Calculations on Co on Hf's site in monoclinic HfO2 in P21/c (charge +2, spin 3/2, about C1 symmetry, nucleus: O with 1 Co at 1.97 Å and 2 Hf at 2.30 to 2.44 Å, 1.97 Å from the atom with the most spin) with HSE06 hybrid DFT (remark: a lower, rearranged state exists; the ground state is unsure) yield an isotropic ¹⁷O HFCC of -21.4 MHz, a uniaxial hyperfine constant b of the oxygen-17 nucleus (A∥ = a + 2b) of -43.1 MHz, a ¹⁷O quadrupole coupling constant of -13.1 MHz, an EFG asymmetry (V_xx − V_yy)/V_zz of 0.54, a spin density integrated over the atom's Voronoi cell of 0.905 electrons and an integrated s spin density inside the atomic PAW sphere of 0.014 electrons.
With HSE06 hybrid DFT, we obtain for N on the O site paired with Ga on the Si site (N_O–Ga_Si) in alpha-quartz silicon(IV) oxide in P3221 (charge 0, spin 1, about C1 symmetry, nucleus: O with 1 Si at 1.59 Å and 1 Ga at 1.77 Å, 2.8 Å from the atom with the most spin) an isotropic ¹⁷O HFCC of -6.83 MHz, a uniaxial hyperfine constant b of the oxygen-17 nucleus (A∥ = a + 2b) of -4.00 MHz, a ¹⁷O quadrupole coupling constant of -4.87 MHz, an EFG asymmetry (V_xx − V_yy)/V_zz of 0.28, a spin density integrated over the atom's Voronoi cell of 0.043 electrons and an integrated s spin density inside the atomic PAW sphere of 0.002 electrons.
Calculations on Mg on the Zr site (Mg_Zr) in monoclinic zirconium(IV) oxide in P21/c (charge -1, spin 1/2, about C1 symmetry, nucleus: O with 2 Zr at 1.99 to 2.02 Å and 1 Mg at 2.14 Å, 2.76 Å from the atom with the most spin) with PBEsol on HSE06 geometries (remark: this charge is never the stable one) yield an isotropic ¹⁷O HFCC of -3.42 MHz, a uniaxial hyperfine constant b of the oxygen-17 nucleus (A∥ = a + 2b) of -9.40 MHz, a ¹⁷O quadrupole coupling constant of 1.27 MHz and a spin density integrated over the atom's Voronoi cell of 0.060 electrons.
Calculations on Mn on the Ga site (Mn_Ga) in InGaZnO4 (indium gallium zinc oxide) in P2/m (Ga and Zn ordered in rows, charge +1, spin 3/2, about Cs symmetry, nucleus: O with 1 Mn at 1.78 Å and 2 Zn at 2.04 Å, 1.78 Å from the atom with the most spin) with DD-PBE0 on HSE06 geometries yield an isotropic ¹⁷O HFCC of -2.21 MHz, a uniaxial hyperfine constant b of the oxygen-17 nucleus (A∥ = a + 2b) of 9.05 MHz, a ¹⁷O quadrupole coupling constant of -7.14 MHz and a spin density integrated over the atom's Voronoi cell of -0.016 electrons.
Calculations on Cu on the Ga site (Cu_Ga) in monoclinic gallium sesquioxide (charge +1, spin 3/2, on the Ga site with 6 O at a mean 2.00 Å, about Cs symmetry, nucleus: O with 2 Ga at 1.84 to 1.94 Å and 1 Cu at 1.95 Å, 1.95 Å from the atom with the most spin, mean of 2 alike) with PBEsol on HSE06 geometries (remark: not a gapped ground state in this method) yield an isotropic ¹⁷O HFCC of -18.4 MHz, a uniaxial hyperfine constant b of the oxygen-17 nucleus (A∥ = a + 2b) of -9.18 MHz, a ¹⁷O quadrupole coupling constant of 6.08 MHz and a spin density integrated over the atom's Voronoi cell of 0.192 electrons.
With PBEsol on HSE06 geometries, we obtain for an oxygen–aluminum divacancy (V_O–V_Al) in theta-aluminum(III) oxide (charge +1, spin 1, on the Al site with 4 O at a mean 1.77 Å and the O site with 3 Al at a mean 1.83 Å, about C1 symmetry, nucleus: O with 3 Al at 1.79 to 1.93 Å, 3.07 Å from the atom with the most spin) an isotropic ¹⁷O HFCC of -14.1 MHz, a uniaxial hyperfine constant b of the oxygen-17 nucleus (A∥ = a + 2b) of -34.4 MHz, a ¹⁷O quadrupole coupling constant of -5.34 MHz and a spin density integrated over the atom's Voronoi cell of 0.434 electrons.
With DD-PBE0 on HSE06 geometries, we obtain for P on O's site in wurtzite ZnO in P63mc (charge 0, spin 1/2, about C1 symmetry, nucleus: O with 4 Zn at 1.97 to 1.99 Å, 3.29 Å from the atom with the most spin) an isotropic ¹⁷O HFCC of -14.7 MHz, a uniaxial hyperfine constant b of the oxygen-17 nucleus (A∥ = a + 2b) of -6.40 MHz, a ¹⁷O quadrupole coupling constant of -0.56 MHz and a spin density integrated over the atom's Voronoi cell of 0.038 electrons.
With r2SCAN on HSE06 geometries, we obtain for a vacancy of Si in HfSiO4 in I41/amd (charge +1, spin 3/2, about Cs symmetry, nucleus: O with 1 O at 1.31 Å and 2 Hf at 2.15 to 2.79 Å, 5.59 Å from the atom with the most spin) (remark: this charge is never the stable one; a lower, rearranged state exists; the state is in doubt; the ground state is unsure; in a test radical the isotropic part was over 25% off the all-electron value) an isotropic ¹⁷O HFCC of -20.9 MHz and a uniaxial hyperfine constant b of the oxygen-17 nucleus (A∥ = a + 2b) of -27.4 MHz.
Calculations on a H interstitial defect paired with F on the O site (H_i–F_O) in HfZrO4 (hafnium zirconate) in Pc (polar orthorhombic phase, Hf and Zr in alternate (001) planes, charge +1, spin 1/2, on the O site with 1 Hf and 2 Zr at a mean 2.11 Å, about C1 symmetry, nucleus: O with 2 Zr at 2.02 to 2.22 Å and 1 Hf at 2.08 Å, 2.22 Å from the atom with the most spin) with HSE06 hybrid DFT (remark: this charge is never the stable one) yield an isotropic ¹⁷O HFCC of -5.31 MHz, a uniaxial hyperfine constant b of the oxygen-17 nucleus (A∥ = a + 2b) of -3.86 MHz, a ¹⁷O quadrupole coupling constant of 1.58 MHz, an EFG asymmetry (V_xx − V_yy)/V_zz of 0.52, a spin density integrated over the atom's Voronoi cell of 0.057 electrons and an integrated s spin density inside the atomic PAW sphere of 0.001 electrons.
With PBEsol on HSE06 geometries, we obtain for a vacancy of O in MgO in Fm-3m (charge +1, spin 1/2, about Oh symmetry, nucleus: O with 6 Mg at 2.09 to 2.11 Å, 4.65 Å from the atom with the most spin, mean of 12 alike) an isotropic ¹⁷O HFCC of -1.77 MHz, a uniaxial hyperfine constant b of the oxygen-17 nucleus (A∥ = a + 2b) of -0.14 MHz, a ¹⁷O quadrupole coupling constant of -0.07 MHz and a spin density integrated over the atom's Voronoi cell of 0.001 electrons.